{"compound": "SnSi7C2", "space_group": "Cm", "system": "-0.8% biaxial strain in the (001) plane", "method": "GGA-PBEsol", "electronic density of states near the Fermi level (within about 0.2 eV) [states/eV per atom]": 0.075, "energy relative to the unstrained structure [meV atom⁻¹]": 1.525, "mean in-plane normal stress in the tension-positive convention [GPa]": -1.772}
{"compound": "Al10 Mg1 O16", "space_group": "R3m, rhombohedral", "method": "GGA-PBEsol", "V/N [Å^3/atom]": 9.4}
{"compound": "Cd1 Pb3 Se4", "space_group": "I4/mmm, tetragonal", "method": "GGA-PBEsol", "bulk modulus [GPa]": 56}
{"compound": "Co2 Ir1 Ni1 Si4", "space_group": "Pmmm, orthorhombic", "method": "r²SCAN", "formation energy [eV/atom]": -0.26}
{"compound": "Nb3 Ru5 Ti2", "space_group": "P4/mmm, tetragonal", "method": "AM05", "electronic density of states near the Fermi level (within about 0.2 eV) [states/eV per atom]": 0.938}
{"compound": "Mo2 S3", "space_group": "P2_1/m, monoclinic", "system": "(001) biaxial strain, ε = +1.5%", "method": "AM05", "computed E_gap [eV]": 0.00}
{"compound": "Fe1 In1 O4", "space_group": "P2_1/c, monoclinic", "system": "constrained to the RuInO4 lattice", "method": "vdW-DF-cx", "total magnetic moment per atom [μB per atom]": 0.50}
{"compound": "Ge1 Mg8 O16 Si3", "space_group": "Pm, monoclinic", "method": "revTPSS", "strong-absorption onset (α = 10 μm⁻¹) [eV]": 5.486, "reflectance at 589 nm [%]": 7.261, "refractive index at 589 nm": 1.738, "imaginary refractive index (589 nm)": 0.000, "refractive index at 193 nm": 1.960, "imaginary refractive index (193 nm)": 0.251}
{"compound": "C9 Si5 Sn2", "space_group": "R3m, rhombohedral", "method": "PET-OMat-S (machine-learned potential)", "Hill shear modulus [GPa]": 68.49, "E_Hill [GPa]": 178.7, "elastic modulus C11 [GPa]": 203.3, "elastic modulus C12 [GPa]": 115.6, "elastic modulus C13 [GPa]": 98.82, "elastic modulus C33 [GPa]": 375.4}
{"compound": "C1 Ge3 Si2", "space_group": "P3m1, trigonal", "system": "shear strain of +1.5% between the [11-20] and [0001] directions", "method": "r²SCAN", "electronic density of states near the Fermi level (within about 0.2 eV) [states/eV per atom]": 0.090, "energy relative to the unstrained structure [meV atom⁻¹]": 0.779, "shear stress [GPa]": 0.925}
{"compound": "Be1 Hg1 Se5 Zn3", "space_group": "C2, monoclinic", "system": "Imm2 ordered phase, 40% dissimilar pairs", "method": "HSE", "computed E_gap [eV]": 1.80}
{"compound": "Hg1 Mg2 Se1 Te3 Zn1", "space_group": "Amm2, orthorhombic", "method": "vdW-DF-C09", "computed E_gap [eV]": 0.87}
{"compound": "Al5 Co1 Rh2 W2", "space_group": "P-1, triclinic", "system": "P-1 ordering", "method": "HSE", "electronic density of states near the Fermi level (within about 0.4 eV) [states/eV per atom]": 0.298}
{"compound": "La1 Nb1 O6 Sr2", "space_group": "C2/m, monoclinic", "method": "revTPSS", "remark": "doubtful: it includes the strain energy of another functional's geometry", "formation energy [eV/atom]": -2.95}
{"compound": "TiCu2", "space_group": "Cmcm", "method": "r²SCAN", "total magnetic moment per atom [μB per atom]": 0.36}
{"compound": "Cu1 Sr1", "space_group": "P6_3/mmc, hexagonal", "method": "DFT-LDA", "formation energy [eV/atom]": -0.08}